DFT results

At the DFT-r2SCAN level, BiPb8Pd9CoZr9 [P31m, no. 157] shows a calculated band gap of 0.00 eV.

According to DFT-HSE06, NbWO4 [I41md] has a calculated band gap of 0.00 eV.

According to DFT-r2SCAN, Sr2Lu2O5 [P21/m] has a calculated band gap of 3.05 eV.

At the r²SCAN+U level, ScTiOsO6 [P312] shows a calculated band gap of 1.26 eV.